Simulation summary

* aluminum nitride, magnesium–magnesium complex (Mg$_{\mathrm{Al}}$–Mg$_{\mathrm{Al}}$), charge 0, spin 1, about Cs symmetry, nucleus: Al with 4 N at 1.87 to 1.91 Å, 4.43 Å from the atom with the most spin, mean of 2 alike: DD-PBE0 on HSE06 geometries ²⁷Al C$_Q$ 5.49 MHz, Voronoi spin population of the atom -0.004 electrons